Computed values

optB88-vdW predicts that the neutral zinc vacancy (VZn) (5-fold site) in tetragonal La-Sc-Zn compound La3ScZn4 [P4/mmm] (32-atom supercell) has a density of states within about 0.4 eV of the Fermi level of 0.987 states/eV per atom.

HSE06 gives YNi4Sn6 [I-42m] a density of states within about 0.4 eV of the Fermi level of 0.396 states/eV per atom.

HSE06 predicts that the (100) facet of perovskite TiMnO3 (thickness t = 10.6 Å) (remark: not the ground state) has an ionization potential of 5.94 eV.

HSE06 gives the (001) facet of tetragonal cesium thallium niobium telluride CsTl2NbTe4 [I-42m] (thickness t = 9.0 Å) an ionization potential of 5.76 eV.

r2SCAN gives the (100) facet of monoclinic Pd-Ag-Sn compound Pd4AgSn [C2/m] (thickness t = 12.6 Å) a surface energy of 1.49 J/m².

r2SCAN+rVV10 predicts that a neutral germanium-on-selenium antisite defect (GeSe) (next to 2 Ge and 1 Sn) in monoclinic ordered Sn0.5Ge0.5Se [P2_1/c] (32-atom supercell) has a mean outward shift of the defect site's first shell of neighbours of 0.006 Å and a largest shift of a host atom of 0.224 Å.

PBEsol gives the neutral hafnium vacancy (VHf) in rhombohedral Hf-Zr-Fe compound Hf2ZrFe9 [R-3m] (36-atom supercell) a mean outward shift of the defect site's first shell of neighbours of -0.032 Å and a largest shift of a host atom of 0.202 Å.

r2SCAN gives rhombohedral ordered Hg0.4Zn0.6Te [R3m] a volume of 31.2 Å³ per atom.

r2SCAN predicts that a neutral Ra vacancy in Ra2ScWO6 [Fm-3m] (40-atom cell) has a density of states within about 0.4 eV of the Fermi level of 0.215 states/eV per atom.

HISS gives a sheet of monoclinic ordered In0.25Ga0.75Se [Cm] (1L) a theoretical band gap of 3.00 eV.

PBEsol predicts that the (100) surface of Al2BP2As [I-4m2] (9.1 Å film) has a work function of 5.00 eV.

evGW@r2SCAN predicts that stannite ZnCu2GeS4 [I-42m] has a theoretical widest gap near the Fermi level of 1.214 eV and a theoretical gap between filled and empty levels of 1.214 eV. As measured, it has a band gap of 2.25 eV (stannite, 300 K, direct).

rev-vdW-DF2 predicts that the (111) surface of Rb2PdF6 [Fm-3m] (4.9 Å film) has a theoretical band gap of 2.62 eV.

r2SCAN predicts that the (11-20) surface of Mo3Ru2Ni [P-6m2] (4.1 Å film) (remark: doubtful) has a density of states within about 0.2 eV of the Fermi level of 1.057 states/eV per atom.

r2SCAN predicts that a bismuth-on-scandium substitution (BiSc) (8-fold site) in hexagonal scandium silicide Sc5Si3 [P6_3/mcm] (dopant: Bi, 3.33%) has a density of states within about 0.4 eV of the Fermi level of 0.612 states/eV per atom.

HSE06+D3(BJ) gives a tin-on-bismuth substitution (SnBi) in monoclinic Bi2Sb2SeTe5 [C2/m] (1 out of 6) (remark: doubtful: it includes the strain energy of another functional's geometry) a substitution energy of 0.27 eV.